Computed values

According to ωB97M(2) with measured sublimation enthalpies, the reaction Cu(dmap)2(g) + 2 Al(CH3)3(g) → Cu(s) + 2 Al(dmap)(CH3)2(g) + 2 CH3(g) (dmap: 1-dimethylamino-2-propoxide) (remark: the same calculation in ωB97M-V missed its lab check) has a reaction enthalpy at 298 K of -1.30 eV.

According to ωB97M(2) with measured sublimation enthalpies and rev-vdW-DF2's formation energy of the solid, the reaction Co(iPr-amd)2(g) + 5 SiH2Cl2(g) → CoSi2(s) + 3 SiCl2(g) + 6 C2H2(g) + 4 HCN(g) + 12 H2(g) + 4 HCl(g) (iPr-amd: N,N'-diisopropylacetamidinate) (remark: the same calculation in ωB97M-V missed its lab check) has a reaction enthalpy at 298 K of 27.78 eV.